Simulation summary

| Crystal | Case | Theory | Bond length from Co to ammonia [Å] |
|---|---|---|---|
| [Co(NH3)6]²⁺ complex in water | octahedral structure, 2S + 1 = 4 | B3LYP-D4/C-PCM with no outer waters | 2.204 |